Simulation summary

chalcopyrite-type copper indium telluride(110), 6.5 Å thick film by DFT (LDA) → ⟨dNN⟩ 2.537 Å, film thickness t from the outermost nuclear positions 4.662 Å, separation of the closest pair of atoms 2.460 Å
MoCo2B4, (001) film, about 12 Å thick, with Ru for the outermost Co by DFT-PBEsol → ⟨dNN⟩ 1.955 Å, thickness between the outermost atoms 10.94 Å, distance from a substituted site to the nearest host atom in the film 2.113 Å
nickel monoboride(001) (space group Cmcm, no. 63), 7.4 Å thick film by DFT-PBEsol → ⟨dNN⟩ 1.925 Å, film thickness t from the outermost nuclear positions 5.844 Å, separation of the closest pair of atoms 1.784 Å
Cd2ZnTe3(100) (space group Imm2, no. 44), 4.5 Å thick film by DFT-r2SCAN → ⟨dNN⟩ 2.642 Å, film thickness t from the outermost nuclear positions 2.723 Å, separation of the closest pair of atoms 2.564 Å
WMoO6 (space group Pmn2_1, no. 31), sheet, 1-layer-thick film by rVV10 → ⟨dNN⟩ 1.791 Å, thickness between the outermost atoms 6.443 Å, lattice constant a 3.732 Å, b-axis length 3.856 Å
MgZn3S4 (space group P3m1), (11-20) surface, 3.8 Å film by DFT-PBEsol → ⟨dNN⟩ 2.259 Å, film thickness t from the outermost nuclear positions 2.429 Å, separation of the closest pair of atoms 2.241 Å
bulk Janus 3R-MoSSe, sheet, number of layers: 4 by r2SCAN+D3(BJ) → ⟨dNN⟩ 2.445 Å, thickness between the outermost atoms 22.27 Å, average interlayer spacing 6.354 Å
MgCdZn2S4(010) (space group Cm, no. 8), 3.9 Å thick film by DFT-r2SCAN → ⟨dNN⟩ 2.293 Å, film thickness t from the outermost nuclear positions 2.837 Å, separation of the closest pair of atoms 2.247 Å
W3Mo2(100) (space group C2/m, no. 12), 6.5 Å thick film by DFT-PBE → ⟨dNN⟩ 2.617 Å, film thickness t from the outermost nuclear positions 4.869 Å, separation of the closest pair of atoms 2.590 Å
Ni3In2Bi2 (space group C2/m), (001) surface, 15.6 Å film by DFT-PBE → ⟨dNN⟩ 2.640 Å, film thickness t from the outermost nuclear positions 14.06 Å, separation of the closest pair of atoms 2.492 Å
Ba2AlSb, (010) film, ~10 Å thick, indexed on the ordered crystal's axes, outermost Sb replaced by P by DFT-PBE → ⟨dNN⟩ 3.039 Å, thickness between the outermost atoms 8.088 Å, distance from a substituted site to the nearest host atom in the film 2.627 Å
CoTi (space group Pm-3m), (110) surface, 6.2 Å film by DFT-PBEsol (remark: doubtful) → ⟨dNN⟩ 2.461 Å, film thickness t from the outermost nuclear positions 4.282 Å, separation of the closest pair of atoms 2.374 Å
InGaAl2N4(010) (space group Cm, no. 8), 4.9 Å thick film by DFT-PBE → ⟨dNN⟩ 1.884 Å, film thickness t from the outermost nuclear positions 3.486 Å, separation of the closest pair of atoms 1.800 Å
hafnium titanate(100) (space group P-42_1m, no. 113), 9.4 Å thick film by DFT-PBEsol → ⟨dNN⟩ 1.888 Å, film thickness t from the outermost nuclear positions 9.095 Å, separation of the closest pair of atoms 1.808 Å
LaAlGe (space group I41md), (110) surface, 7.7 Å film by DFT-PBE → ⟨dNN⟩ 2.716 Å, film thickness t from the outermost nuclear positions 6.108 Å, separation of the closest pair of atoms 2.484 Å
Hf3Ge2(100) (space group P4/mbm, no. 127), 10.6 Å thick film by DFT-PBEsol → ⟨dNN⟩ 2.688 Å, film thickness t from the outermost nuclear positions 9.229 Å, separation of the closest pair of atoms 2.599 Å
Ir2Ni(0001) (space group P-3m1, no. 164), 12.8 Å thick film by DFT-PBE → ⟨dNN⟩ 2.577 Å, film thickness t from the outermost nuclear positions 10.48 Å, separation of the closest pair of atoms 2.563 Å
monoclinic gallium sesquisulfide(010), 12.8 Å thick film by DFT-PBEsol → ⟨dNN⟩ 2.262 Å, film thickness t from the outermost nuclear positions 11.44 Å, separation of the closest pair of atoms 2.178 Å
Sb2SeTe2(010) (space group Cm, no. 8), 6.3 Å thick film by DFT-PBE → ⟨dNN⟩ 2.782 Å, film thickness t from the outermost nuclear positions 4.410 Å, separation of the closest pair of atoms 2.530 Å
GaAl2Sb3, (11-20) film, ~9 Å thick ({110} of the parent cubic lattice), outermost Sb replaced by P by DFT-PBEsol → ⟨dNN⟩ 2.451 Å, thickness between the outermost atoms 6.265 Å, distance from a substituted site to the nearest host atom in the film 2.345 Å
yttrium orthoaluminate(11-20) (space group R-3c, no. 167), 7.9 Å thick film by DFT-PBEsol → ⟨dNN⟩ 1.930 Å, film thickness t from the outermost nuclear positions 7.139 Å, separation of the closest pair of atoms 1.824 Å
trirutile-type magnesium tantalate(100), 4.8 Å thick film by DFT-PBE → ⟨dNN⟩ 1.893 Å, film thickness t from the outermost nuclear positions 4.452 Å, separation of the closest pair of atoms 1.826 Å
Ge2SiC(010) (space group Cm, no. 8), 7.9 Å thick film by DFT-PBEsol → ⟨dNN⟩ 2.047 Å, film thickness t from the outermost nuclear positions 6.712 Å, separation of the closest pair of atoms 1.809 Å
HfSn2S6 (space group R-3), sheet, 2 layers by PBE+D3(BJ) → ⟨dNN⟩ 2.565 Å, thickness between the outermost atoms 8.829 Å, average interlayer spacing 5.876 Å
2H delafossite copper(I) aluminate(11-20), 7.2 Å thick film by DFT-PBE → ⟨dNN⟩ 1.849 Å, film thickness t from the outermost nuclear positions 5.883 Å, separation of the closest pair of atoms 1.781 Å
sodium thallide(001) (space group Fd-3m, no. 227), 5.6 Å thick film by DFT-PBEsol → ⟨dNN⟩ 3.235 Å, film thickness t from the outermost nuclear positions 4.237 Å, separation of the closest pair of atoms 3.163 Å
Au3AgIn(11-20) (space group P3m1, no. 156), 6.9 Å thick film by DFT-PBE → ⟨dNN⟩ 2.778 Å, film thickness t from the outermost nuclear positions 5.019 Å, separation of the closest pair of atoms 2.740 Å
BiSbTe3, sheet by DFT-PBE → ⟨dNN⟩ 2.966 Å, thickness between the outermost atoms 6.547 Å, lattice constant a 4.353 Å, b-axis length 10.93 Å, mean nearest-neighbour (NN) distance of antimony for a coordination number of 3 2.975 Å, mean nearest-neighbour (NN) distance of bismuth for a coordination number of 3 3.028 Å
PbSnO2 (space group P4/nmm, no. 129), sheet, number of layers: 2 by PBE+D3(BJ) → ⟨dNN⟩ 2.282 Å, thickness between the outermost atoms 7.557 Å, average interlayer spacing 5.217 Å
TaNbC2(11-20) (space group R-3m, no. 166), 7.9 Å thick film by DFT-r2SCAN → ⟨dNN⟩ 2.142 Å, film thickness t from the outermost nuclear positions 6.305 Å, separation of the closest pair of atoms 2.073 Å
wurtzite ZnS (space group P63mc), (11-20) surface, 9.5 Å film by DFT-PBEsol → ⟨dNN⟩ 2.277 Å, film thickness t from the outermost nuclear positions 7.819 Å, separation of the closest pair of atoms 2.233 Å
Co3Pd(100) (space group Imm2, no. 44), 5.1 Å thick film by DFT-PBEsol → ⟨dNN⟩ 2.383 Å, film thickness t from the outermost nuclear positions 4.206 Å, separation of the closest pair of atoms 2.349 Å